Computed values

When VS2H in P21/m, #11 is calculated with r²SCAN+rVV10, the mean Bader atomic volume of vanadium is 9.6 Å3, the mean Bader atomic volume of hydrogen is 6.2 Å3 and the mean Bader atomic volume of sulfur is 25.5 Å3.
We ran r2SCAN on ordered W0.5Mo0.5O3 in R3m, #160 and found that its mean Bader atomic volume of tungsten is 9.1 Å3, its mean Bader atomic volume of molybdenum is 8.8 Å3 and its mean Bader atomic volume of oxygen is 15.0 Å3.
When KSbO3 in Pn-3 is calculated with r2SCAN, the mean Bader atomic volume of potassium is 19.1 Å3, the mean Bader atomic volume of antimony is 9.0 Å3 and the mean Bader atomic volume of oxygen is 14.5 Å3.
We ran r²SCAN+rVV10 on C18H14FNO3S in P-1 and found that its mean Bader atomic volume of carbon is 10.9 Å3, its mean Bader atomic volume of hydrogen is 6.2 Å3, its mean Bader atomic volume of oxygen is 16.7 Å3, its mean Bader atomic volume of nitrogen is 13.3 Å3, its mean Bader atomic volume of sulfur is 5.5 Å3 and its mean Bader atomic volume of fluorine is 14.3 Å3.
We ran r2SCAN on Ir3CeB2 in P6/mmm, #191 and found that its mean Bader atomic volume of cerium is 17.3 Å3, its mean Bader atomic volume of iridium is 16.8 Å3 and its mean Bader atomic volume of boron is 6.9 Å3.
When InTlAs2O7 in P-1, #2 is calculated with r2SCAN, the mean Bader atomic volume of thallium is 30.5 Å3, the mean Bader atomic volume of indium is 11.6 Å3, the mean Bader atomic volume of arsenic is 7.9 Å3 and the mean Bader atomic volume of oxygen is 16.0 Å3.
We ran r2SCAN on Fe9ZnSi2 in I4/mmm and found that its mean Bader atomic volume of iron is 11.2 Å3, its mean Bader atomic volume of zinc is 12.0 Å3 and its mean Bader atomic volume of silicon is 12.9 Å3.
When Ni4MgPr in F-43m, #216 is calculated with r2SCAN, the mean Bader atomic volume of praseodymium is 18.7 Å3, the mean Bader atomic volume of magnesium is 6.2 Å3 and the mean Bader atomic volume of nickel is 15.8 Å3.